Simulation summary

A Pt atom occupying a Ga lattice site (Pt_Ga) in beta-gallium oxide in C2/m, no. 12 (charge 0, spin 1/2, on the Ga site with 6 O at a mean 2.00 Å, about C1 symmetry, nucleus: Ga with 6 O at 1.89 to 2.11 Å, 3.1 Å from the atom with the most spin) was studied in PBEsol on HSE06 geometries (remark: the isotropic part lacks core polarization), where its isotropic hyperfine parameter a(⁶⁹Ga) equals -17.1 MHz and its b(⁶⁹Ga) (axial hf term, A∥ = a + 2b) equals 0.98 MHz. Vacancy-mediated Y diffusion in dinickel silicide (Ni2Si) in Pnma, no. 62 (Ni sublattice, paired with V_Ni, lattice parameters b < a < c) was studied in PBEsol on r²SCAN geometries (remark: not checked against measurements; an upper bound; activation energies built on it missed their lab check), where its activation energy for migration in the [100] direction equals 1.65 eV, its upper limit on the migration energy for diffusion in all three dimensions equals 2.02 eV and its E_saddle,max (solute hops) − E_min (solute–vacancy pair) equals 1.08 eV. The reaction O-H* + (O)2BCl* → (O)3B* + HCl (later ligand exchange; following O-H* + BCl3 → O-BCl2* + HCl and then O-H* + O-BCl2* → (O)2BCl* + HCl; the grafted B is bonded to two O and one OH of the surface) on hydroxyl-terminated α-Al2O3(0001), 15.3 bridging OH per nm² (1.37 nm² surface cell) was studied in r²SCAN+rVV10 (remark: this method missed its lab check on barriers), where its energy barrier equals 0.22 eV, its reverse reaction barrier relative to the adsorbed product state equals 0.37 eV and its overall energy barrier including desorption (largest rise from any state to a later one) equals 0.54 eV. Cl substituted for Cu at the (211) twin boundary of θ-phase CuAl2 (solute coverage of one atom per 0.74 nm²) was studied in DFT-r2SCAN (remark: not checked against measurements; may depend strongly on the coverage; the solute relaxes over 1 Å off that site), where its segregation energy from its most stable form, off the lattice sites beside an empty Cu site, in bulk CuAl2 (negative if bound) (most stable site) equals -0.63 eV. (dimethylamino)trimethylsilane adsorbed on clean Cu(110) (adsorbed without dissociation, 0.93/nm²) was studied in vdW-DF2 (remark: the same calculation in r2SCAN+rVV10 missed its lab check), where its adsorption energy E_ads (negative = exothermic) equals -0.75 eV. Within LAK with a full core hole on r²SCAN geometries, an O atom (neighbours Ga at 1.80 Å (which has 4 O), Zn at 2.08 Å (4 O), In at 2.12 Å (5 O)) in amorphous mixed oxide of indium, gallium and zinc in the atomic proportions 4:2:3 (defect-free, melt-quenched sample 6, broadened by 1 eV, energy scale aligned to the experimental peak of ZnO) (remark: not checked against measurements; a learned potential made the glass) is found to have an O K-edge σ_abs at peak 1 of 2 of 1.13 Mb and a maximum cross-section σ_max of O K-edge absorption peak 2 of 2 of 0.37 Mb. Within DD-PBE0 on HSE06 geometries, a complex of an O atom occupying a P lattice site and a N atom occupying a P lattice site (O_P–N_P) in indium phosphide (InP) (charge 0, spin 1/2, about Cs symmetry, nucleus: In with 4 P at 2.56 Å, 4.25 Å from the atom with the most spin, mean of 2 alike) (remark: the isotropic part lacks core polarization) is found to have a ¹¹⁵In isotropic hyperfine constant of 106 MHz and an axial component of the ¹¹⁵In hyperfine tensor, (A∥ − a_iso)/2 of 5.35 MHz. Within r²SCAN ΔSCF on r²SCAN+rVV10 geometries, a surface Ir atom (bonded to 9 Ir, and to C of the adsorbate; 1.2 Å below the adsorbate-free surface's top heavy atom) beside intact adsorbed (1,5-cyclooctadiene)(ethylcyclopentadienyl)iridium on Ir(111)-(2×2)-O (θ = 1/4, fcc sites) (0.98 nm⁻² coverage) (remark: its lab check passed, but had no case like this) is found to have an Ir 4f7/2 core-level binding energy relative to EF (calibrated against one experimental peak) of 60.46 eV, an Ir 4f7/2 core-level shift with respect to the substrate line of -0.35 eV, a ΔBE_initial(Ir 4f7/2) vs. substrate peak of -0.50 eV and a screening component of the substrate-referenced iridium 4f7/2 binding-energy shift of 0.15 eV. Within r²SCAN+rVV10, a surface O atom (bonded to H and Ge, and to Hf of the adsorbate; 0.1 Å above the adsorbate-free surface's top heavy atom) beside reacted HfCl4 (split into Cl3HHfO (with OH from the slab, on O) and Cl (on Ge)) on OH- and H-passivated Ge(100)-2×1 (one of each per dimer, OH lining one side of the row and H the other) (0.78 nm⁻² coverage) (remark: other products may be lower) is found to have a bond distance R(O–H) of 0.97 Å, a bond distance R(O–Ge) of 1.88 Å and an oxygen–hafnium bond distance to the adsorbate of 2.23 Å. An ordered monolayer of the amine C18H39N (R-NH2 → RNH2*, R = octadecyl) on bare Pt(111) surface (Γ = 4.28 molecules nm⁻², 2/cell) was studied in rev-vdW-DF2 (remark: this kind of calculation missed its lab check; such tilts were far too large), where its avg. tail tilt vs. surface normal equals 40.5 degrees. Within r²SCAN+rVV10, one H atom on free-standing graphene with a divacancy whose 4 rim atoms are replaced by N and O in turn (where it lands) is found to have a distance from the midplane of the sheet of 0.00 Å, a net Bader charge of hydrogen of 0.57 e, a μ_H (PAW sphere) of 0.00 μB, a closest H···N contact distance between guest and sheet of 1.02 Å, a maximum displacement magnitude u_max among sheet atoms of 0.06 Å and a net magnetic moment of 0.00 μB. The reaction O-H* + O-SnMe3* → (O)2SnMe2* + CH4 (later ligand exchange; following O-H* + SnMe4 → O-SnMe3* + CH4; the grafted Sn is bonded to one O of the surface) on amorphous SiO2 with 4.1 OH per nm² (1.45 nm² cell) was studied in RPBE//r²SCAN+rVV10 (remark: not checked against measurements; one patch of a glass that a learned potential made), where its ΔEr (to separated products, best site found) equals -0.52 eV.